compound	case	theory	remark	result
the transition state for diffusion of O into the Si-terminated hexagonal MoSi2(10-11) surface	the most weakly bound atom of an adsorbed layer of 5.6 O atoms/nm² (4 per cell), with the others left on the surface, between its most stable site up to 2.15 Å deep and that 2.15 to 4.3 Å deep	rev-vdW-DF2	-	largest displacement of a host atom (in the cell, from all its O atoms together) 1.15 Å; strain energy of the host lattice (in the cell, from all its O atoms together) 3.24 eV
F at the transition state for diffusion into the stepped Ir(211) surface	F overlayer of areal density 5.5 nm⁻² (4 atoms per cell), most weakly held atom between its optimal sites on the surface and no more than 2.15 Å beneath it, remainder left adsorbed	rev-vdW-DF2	the saddle leads to a state with a displaced host atom	largest displacement of a host atom (in the cell, from all its F atoms together) 1.63 Å; strain energy of the host lattice (in the cell, from all its F atoms together) 2.44 eV
subsurface interstitial F under the N-terminated ε-TaN(10-11) surface	4.8 F/nm² adlayer (4 per cell), weakest-bound atom placed in its most stable position at most 2.15 Å beneath the surface, all others adsorbed	rev-vdW-DF2	metastable, as a structure with a displaced host atom lies lower	largest displacement of a host atom (in the cell, from all its F atoms together) 0.22 Å; strain energy of the host lattice (in the cell, from all its F atoms together) 1.69 eV